Calculated properties

r2SCAN+rVV10 gives C6H6CeNO8S (No. 2) a H–O nearest-neighbor distance of 0.98 Å, a H–C nearest-neighbor distance of 1.08 Å, a C–O nearest-neighbor distance of 1.25 Å, a N–O nearest-neighbor distance of 1.31 Å, a C–C nearest-neighbor distance of 1.37 Å and an O–S nearest-neighbor distance of 1.46 Å.
r2SCAN+rVV10 gives Co2Te2BrCl (Pmm2) a Co–Cl nearest-neighbor distance of 2.32 Å, a Co–Br nearest-neighbor distance of 2.41 Å and a Co–Te nearest-neighbor distance of 2.50 Å.
r2SCAN+rVV10 gives PbGdAuTe3 (lead gadolinium gold telluride) (No. 63) an Au–Te nearest-neighbor distance of 2.77 Å, a Gd–Te nearest-neighbor distance of 3.12 Å and a Pb–Te nearest-neighbor distance of 3.28 Å.
r2SCAN+rVV10 gives Sn3Te3Se (No. 11) a Sn–Se nearest-neighbor distance of 2.97 Å and a Sn–Te nearest-neighbor distance of 2.97 Å.
DFT (r2SCAN) predicts that ThRuH3 (thorium ruthenium hydride) (No. 63) has a Ru–H nearest-neighbor distance of 1.71 Å and a Th–H nearest-neighbor distance of 2.43 Å.
DFT (r2SCAN) gives the Sr-Zn-Ga compound SrZn4Ga3 (No. 123) a Ga–Ga nearest-neighbor distance of 2.51 Å, a Zn–Ga nearest-neighbor distance of 2.57 Å and a Sr–Ga nearest-neighbor distance of 3.31 Å.
r2SCAN+U gives RaFe2AmO5 (radium iron americium oxide) (No. 129) a Fe–O nearest-neighbor distance of 1.87 Å, an Am–O nearest-neighbor distance of 2.48 Å and a Ra–O nearest-neighbor distance of 2.82 Å.
DFT (r2SCAN) predicts that Ba5AgZn2 (I4/mcm) has a Zn–Zn nearest-neighbor distance of 2.46 Å, a Ba–Zn nearest-neighbor distance of 3.43 Å and a Ba–Ag nearest-neighbor distance of 3.62 Å.
DFT (r2SCAN) predicts that Sr3GaGe3 (C2/m) has a Ga–Ge nearest-neighbor distance of 2.58 Å, a Ge–Ge nearest-neighbor distance of 2.62 Å, a Sr–Ge nearest-neighbor distance of 3.04 Å and a Sr–Ga nearest-neighbor distance of 3.28 Å.
DFT (r2SCAN) gives BiIr4S8 (C2/m) an Ir–S nearest-neighbor distance of 2.27 Å and a Bi–S nearest-neighbor distance of 2.85 Å.
DFT (r2SCAN) gives MnZr2S4 (Cm) a Mn–S nearest-neighbor distance of 2.32 Å and a Zr–S nearest-neighbor distance of 2.53 Å.
DFT (r2SCAN) gives Dy3InS6 (dysprosium indium sulfide) (No. 58) an In–S nearest-neighbor distance of 2.45 Å and a Dy–S nearest-neighbor distance of 2.72 Å.
DFT (r2SCAN) gives SnMgP2O7 (No. 2) a P–O nearest-neighbor distance of 1.51 Å, a Mg–O nearest-neighbor distance of 2.00 Å and a Sn–O nearest-neighbor distance of 2.11 Å.
DFT (r2SCAN) gives the La-Ni-Ir-Sn compound La2Ni4IrSn3 (No. 115) a Ni–Ir nearest-neighbor distance of 2.53 Å, a Ni–Sn nearest-neighbor distance of 2.53 Å and a La–Ni nearest-neighbor distance of 3.30 Å.
DFT (r2SCAN) gives Ti4Zn2CN (P-3m1) a Ti–N nearest-neighbor distance of 2.08 Å, a Ti–C nearest-neighbor distance of 2.09 Å and a Ti–Zn nearest-neighbor distance of 2.82 Å.
DFT (r2SCAN) predicts that the Ca-Cu-Sn compound CaCu9Sn2 (No. 127) has a Cu–Cu nearest-neighbor distance of 2.40 Å, a Cu–Sn nearest-neighbor distance of 2.66 Å and a Ca–Cu nearest-neighbor distance of 3.09 Å.
r2SCAN+rVV10 predicts that C10H20F2N2O2Si2 (P21/c) has a H–C nearest-neighbor distance of 1.09 Å, a C–O nearest-neighbor distance of 1.25 Å, a N–C nearest-neighbor distance of 1.32 Å and a Si–F nearest-neighbor distance of 1.68 Å.
r2SCAN+rVV10 predicts that La6FeTe2 (lanthanum iron telluride) (No. 189) has a La–Fe nearest-neighbor distance of 2.95 Å and a La–Te nearest-neighbor distance of 3.35 Å.
DFT (r2SCAN) gives the Ba-Rh-Au compound Ba8Rh3Au2 (No. 12) a Ba–Rh nearest-neighbor distance of 2.98 Å and a Ba–Au nearest-neighbor distance of 3.30 Å.
DFT (r2SCAN) predicts that SnCuYSeS2 (No. 63) has a Cu–S nearest-neighbor distance of 2.30 Å, a Cu–Se nearest-neighbor distance of 2.50 Å, an Y–S nearest-neighbor distance of 2.74 Å and a Sn–S nearest-neighbor distance of 2.97 Å.
DFT (r2SCAN) predicts that the Hf-Rh-Au compound HfRhAu (No. 129) has a Hf–Rh nearest-neighbor distance of 2.70 Å and a Rh–Au nearest-neighbor distance of 2.80 Å.
DFT (r2SCAN) predicts that the Ta-Nb-Fe compound Ta5Nb2Fe (No. 55) has a Ta–Fe nearest-neighbor distance of 2.71 Å and a Ta–Nb nearest-neighbor distance of 2.80 Å.
r2SCAN+rVV10 predicts that RhH2F6 (No. 15) has a H–F nearest-neighbor distance of 0.94 Å and a Rh–F nearest-neighbor distance of 1.83 Å.
r2SCAN+rVV10 predicts that C28H20Br2HgN8O2 (No. 2) has a N–H nearest-neighbor distance of 1.02 Å, a C–H nearest-neighbor distance of 1.08 Å, a C–O nearest-neighbor distance of 1.23 Å, a C–N nearest-neighbor distance of 1.32 Å, a C–C nearest-neighbor distance of 1.37 Å and a Hg–N nearest-neighbor distance of 2.56 Å.